Calculated properties

r²SCAN gives rhombohedral Eu₄Be₃Ge₃F₂ (space group R3m) (remark: the magnetic order is undecided) a net spin moment of 2.34 μB per atom.
r²SCAN gives cubic Ti₆ZnGe (space group Fm3̄m) a net spin moment of 0.00 μB per atom.
GGA-PBE predicts that hexagonal Li₁₀Si₂As (space group P6̄m2) has a net spin moment of 0.00 μB per atom.
r²SCAN+rVV10 predicts that monoclinic Fe(OH)Cl₂·H₂O (space group P2₁) has a net spin moment of 0.00 μB per atom.